Simulation summary

Ba2IrNiZn6 in R-3m by MACE-MPA-0 (machine-learned potential) -> compression modulus 51 GPa
CaCu₄Zn₂, slab model of the (101) surface, slab thickness of about 8 Å, indexed in the ordered cell, Cu atoms nearest the surface replaced with Mn by PBEsol -> magnetic moment per atom 1.07 μB per atom
chalcopyrite ZnGeP2 in I-42d by r2SCAN0 -> calculated largest spacing between adjacent energy levels near the Fermi level 2.752 eV, calculated E_LUMO − E_HOMO 2.752 eV [measured: band gap 2.2 eV]
trigonal RuSc₆Te₂ in P31m, Y dopant on a Sc site (11-fold site), 1/18 substitution by r2SCAN -> substitution energy E_sub -0.25 eV